{"compound": "tetragonal V₃Ta₂Al", "space_group": "P4/mmm", "system": "using the V₃W₂Al cell parameters", "method": "PET-OMat-S (machine-learned potential)", "K0 [GPa]": 204}
{"compound": "orthorhombic Mn₅V₃", "space_group": "Cmmm", "method": "MACE-MPA-0 (machine-learned potential)", "K0 [GPa]": 198}
{"compound": "Ba2BiNbO6", "space_group": "P-1", "method": "SevenNet-0 (machine-learned potential)", "K0 [GPa]": 123}
{"compound": "tetragonal Nb₂Se", "space_group": "P4/nmm", "method": "rVV10", "K0 [GPa]": 76}
{"compound": "orthorhombic Cs₂FeSe₂", "space_group": "Ibam", "method": "DFT (r2SCAN)", "K0 [GPa]": 20}
{"compound": "tetragonal TiAg₂Al", "space_group": "P4/mmm", "method": "DFT-PBEsol", "K0 [GPa]": 121}
{"compound": "monoclinic Ga₃BN₂As₂", "space_group": "Pm", "method": "MACE-MPA-0 (machine-learned potential)", "K0 [GPa]": 73}
{"compound": "hexagonal KScO₂", "space_group": "P6₃/mmc", "system": "at 10 gigapascals", "method": "hybrid DFT (HSE06)", "K0 [GPa]": 149}
{"compound": "Co2PtNi", "space_group": "P4/mmm", "method": "PET-OMat-S (machine-learned potential)", "K0 [GPa]": 182}
{"compound": "tetragonal MnFeZn₂", "space_group": "I4/mmm", "system": "at 3 gigapascals", "method": "DFT-PBEsol", "K0 [GPa]": 157}
{"compound": "Ba3Mg3In2Ga", "space_group": "P-62m", "method": "DFT-PBEsol", "K0 [GPa]": 29}
{"compound": "monoclinic In₃Al₂GaN₅P", "space_group": "Cm", "method": "PET-OMat-S (machine-learned potential)", "K0 [GPa]": 118}